First-principles data

Crystal  Space group  Method  Remark  Result
Zr2Te3F2  P2/m  r2SCAN+rVV10  -  density 5.33 g/cm3; E_compound − E_competing phases 72 meV per atom; cohesive energy (E_coh) 5.10 eV atom⁻¹; N(E_F) 0.13 per eV per atom
Lu3ScV4Ge4  P4mm  r2SCAN  -  ΔE_f -0.68 eV atom⁻¹
Co2BPSe6  P4_2nm  r2SCAN+rVV10  -  ΔE_f -0.17 eV atom⁻¹
Ta2Cr3C2  I4/mmm  r2SCAN  -  mean atomic volume 12.4 Å3/atom
silver orthovanadate (Ag3VO4)  P2_12_12_1  HSEsol  -  calculated E_g 2.88 eV
Ir(OH)3  P2_12_12_1  r2SCAN  -  density 7.66 g/cm3; E_compound − E_competing phases 63 meV per atom; cohesive energy (E_coh) 4.15 eV atom⁻¹
KNaTiF6  Pna2_1  r2SCAN+rVV10  -  mean atomic volume 14.6 Å3/atom
BeGa2O4  Fd-3m  r2SCAN  -  total magnetic moment per atom 0.00 μ_B/atom
Ba2Sr2BeO5  P-3m1  r2SCAN  -  calculated E_g 3.36 eV
CuC5  P-3m1  r2SCAN+rVV10  -  total magnetic moment per atom 0.01 μ_B/atom
Ag2InGe  P2_1/m  r2SCAN  -  mean atomic volume 20.3 Å3/atom
Ag2CuSbO4  P1  r2SCAN+rVV10  the magnetic order is undecided  largest atomic magnetic moment 0.80 Bohr magnetons; μ_0M_s 0.12 T; abs(P(E_F)) 77 %; ferromagnetic stabilization energy relative to the lowest competing magnetic order 0.0 meV per magnetic atom